Within r²SCAN, V3NiIr2 (Cmmm) is found to have an optical absorption per unit volume of a small spherical particle in water between 400 and 700 nm of 8.1 μm²/μm³ and an optical absorption per unit volume of a small spherical particle in water between 700 and 1350 nm of 3.8 μm²/μm³. NaHg6In (Cmmm) was studied in r²SCAN, where its optical absorption per unit volume of a small spherical particle in water between 400 and 700 nm equals 13 μm²/μm³ and its optical absorption per unit volume of a small spherical particle in water between 700 and 1350 nm equals 5.2 μm²/μm³. ScHf2Zr4Ti (P4/mmm) was studied in r²SCAN, where its optical absorption per unit volume of a small spherical particle in water between 400 and 700 nm equals 17 μm²/μm³ and its optical absorption per unit volume of a small spherical particle in water between 700 and 1350 nm equals 4.7 μm²/μm³. Within r²SCAN, Zr3Ru3SiP2 (P-62m) is found to have an optical absorption per unit volume of a small spherical particle in water between 400 and 700 nm of 10 μm²/μm³ and an optical absorption per unit volume of a small spherical particle in water between 700 and 1350 nm of 4.0 μm²/μm³. Ba4Cu3Ga (Pmm2) was studied in r²SCAN, where its optical absorption per unit volume of a small spherical particle in water between 400 and 700 nm equals 28 μm²/μm³ and its optical absorption per unit volume of a small spherical particle in water between 700 and 1350 nm equals 6.7 μm²/μm³. Pu3Sb (Pm-3m) was studied in r2SCAN+rVV10, where its optical absorption per unit volume of a small spherical particle in water between 400 and 700 nm equals 15 μm²/μm³ and its optical absorption per unit volume of a small spherical particle in water between 700 and 1350 nm equals 4.4 μm²/μm³. NiRu2PtAl4 (R-3m) was studied in r²SCAN, where its optical absorption per unit volume of a small spherical particle in water between 400 and 700 nm equals 19 μm²/μm³ and its optical absorption per unit volume of a small spherical particle in water between 700 and 1350 nm equals 6.8 μm²/μm³. ScTiCu4ZnAl (P4/mmm) was studied in r²SCAN, where its optical absorption per unit volume of a small spherical particle in water between 400 and 700 nm equals 18 μm²/μm³ and its optical absorption per unit volume of a small spherical particle in water between 700 and 1350 nm equals 6.2 μm²/μm³. ZrPd6Al5 (Cmmm) was studied in r²SCAN, where its optical absorption per unit volume of a small spherical particle in water between 400 and 700 nm equals 20 μm²/μm³ and its optical absorption per unit volume of a small spherical particle in water between 700 and 1350 nm equals 6.0 μm²/μm³. Within r2SCAN+rVV10, InTe2 (C2/m) is found to have an optical absorption per unit volume of a small spherical particle in water between 400 and 700 nm of 11 μm²/μm³ and an optical absorption per unit volume of a small spherical particle in water between 700 and 1350 nm of 3.0 μm²/μm³. Within r²SCAN, CaPt3AuB (P6/mmm) is found to have an optical absorption per unit volume of a small spherical particle in water between 400 and 700 nm of 18 μm²/μm³ and an optical absorption per unit volume of a small spherical particle in water between 700 and 1350 nm of 4.2 μm²/μm³. Within r²SCAN, CrNi9Si2 (P4/mmm) is found to have an optical absorption per unit volume of a small spherical particle in water between 400 and 700 nm of 13 μm²/μm³ and an optical absorption per unit volume of a small spherical particle in water between 700 and 1350 nm of 2.8 μm²/μm³. Within r²SCAN, Sr2NiRhZn6 (Fm-3m) is found to have an optical absorption per unit volume of a small spherical particle in water between 400 and 700 nm of 15 μm²/μm³ and an optical absorption per unit volume of a small spherical particle in water between 700 and 1350 nm of 9.3 μm²/μm³. Ba2Ru2As2N (C2/m) was studied in r²SCAN, where its optical absorption per unit volume of a small spherical particle in water between 400 and 700 nm equals 16 μm²/μm³ and its optical absorption per unit volume of a small spherical particle in water between 700 and 1350 nm equals 6.9 μm²/μm³. Within r²SCAN, SrAg2Al (Pnma) is found to have an optical absorption per unit volume of a small spherical particle in water between 400 and 700 nm of 20 μm²/μm³ and an optical absorption per unit volume of a small spherical particle in water between 700 and 1350 nm of 4.4 μm²/μm³. Within r²SCAN, TaPt6Zn (P4/mmm) is found to have an optical absorption per unit volume of a small spherical particle in water between 400 and 700 nm of 7.7 μm²/μm³ and an optical absorption per unit volume of a small spherical particle in water between 700 and 1350 nm of 2.8 μm²/μm³. Within r²SCAN, La2Ag3Zn4Al (P-4m2) is found to have an optical absorption per unit volume of a small spherical particle in water between 400 and 700 nm of 26 μm²/μm³ and an optical absorption per unit volume of a small spherical particle in water between 700 and 1350 nm of 4.9 μm²/μm³. Within r²SCAN, Hf4Cu2S (C2/m) is found to have an optical absorption per unit volume of a small spherical particle in water between 400 and 700 nm of 18 μm²/μm³ and an optical absorption per unit volume of a small spherical particle in water between 700 and 1350 nm of 5.9 μm²/μm³. Within r2SCAN+rVV10, In3Sb (P63/mmc) is found to have an optical absorption per unit volume of a small spherical particle in water between 400 and 700 nm of 4.8 μm²/μm³ and an optical absorption per unit volume of a small spherical particle in water between 700 and 1350 nm of 1.5 μm²/μm³. filled skutterudite NdRu4P12 was studied in r²SCAN, where its optical absorption per unit volume of a small spherical particle in water between 400 and 700 nm equals 5.3 μm²/μm³ and its optical absorption per unit volume of a small spherical particle in water between 700 and 1350 nm equals 1.6 μm²/μm³. MgAg2Zn (Fm-3m) was studied in r²SCAN, where its optical absorption per unit volume of a small spherical particle in water between 400 and 700 nm equals 21 μm²/μm³ and its optical absorption per unit volume of a small spherical particle in water between 700 and 1350 nm equals 0.62 μm²/μm³. Within r²SCAN, Y2IrGa2 (C2/m) is found to have an optical absorption per unit volume of a small spherical particle in water between 400 and 700 nm of 17 μm²/μm³ and an optical absorption per unit volume of a small spherical particle in water between 700 and 1350 nm of 5.9 μm²/μm³. Within r²SCAN, Pr2Ru3Ge5 (Ibam) is found to have an optical absorption per unit volume of a small spherical particle in water between 400 and 700 nm of 12 μm²/μm³ and an optical absorption per unit volume of a small spherical particle in water between 700 and 1350 nm of 5.2 μm²/μm³. TiCu2Zn3 (P63/mmc) was studied in r²SCAN, where its optical absorption per unit volume of a small spherical particle in water between 400 and 700 nm equals 15 μm²/μm³ and its optical absorption per unit volume of a small spherical particle in water between 700 and 1350 nm equals 6.2 μm²/μm³. Within r²SCAN, TiMoC2 (R-3m) is found to have an optical absorption per unit volume of a small spherical particle in water between 400 and 700 nm of 12 μm²/μm³ and an optical absorption per unit volume of a small spherical particle in water between 700 and 1350 nm of 5.7 μm²/μm³. ZrRhPdGa (F-43m) was studied in r²SCAN, where its optical absorption per unit volume of a small spherical particle in water between 400 and 700 nm equals 11 μm²/μm³ and its optical absorption per unit volume of a small spherical particle in water between 700 and 1350 nm equals 8.8 μm²/μm³. Within r²SCAN, PtTi3Te6 (R-3) is found to have an optical absorption per unit volume of a small spherical particle in water between 400 and 700 nm of 16 μm²/μm³ and an optical absorption per unit volume of a small spherical particle in water between 700 and 1350 nm of 7.1 μm²/μm³. La3Rh7Ge2 (R-3m) was studied in r²SCAN, where its optical absorption per unit volume of a small spherical particle in water between 400 and 700 nm equals 14 μm²/μm³ and its optical absorption per unit volume of a small spherical particle in water between 700 and 1350 nm equals 3.3 μm²/μm³. Within r2SCAN+U, SrAmVO4 (I4mm) is found to have an optical absorption per unit volume of a small spherical particle in water between 400 and 700 nm of 1.7 μm²/μm³ and an optical absorption per unit volume of a small spherical particle in water between 700 and 1350 nm of 20 μm²/μm³. KPd2Sb2 (C2/m) was studied in r2SCAN+rVV10, where its optical absorption per unit volume of a small spherical particle in water between 400 and 700 nm equals 28 μm²/μm³ and its optical absorption per unit volume of a small spherical particle in water between 700 and 1350 nm equals 7.8 μm²/μm³. V2Zn3 (I4/mmm) was studied in r²SCAN, where its optical absorption per unit volume of a small spherical particle in water between 400 and 700 nm equals 8.7 μm²/μm³ and its optical absorption per unit volume of a small spherical particle in water between 700 and 1350 nm equals 4.4 μm²/μm³. Zr5CoRu4 (P4/mmm) was studied in r²SCAN, where its optical absorption per unit volume of a small spherical particle in water between 400 and 700 nm equals 10 μm²/μm³ and its optical absorption per unit volume of a small spherical particle in water between 700 and 1350 nm equals 4.8 μm²/μm³.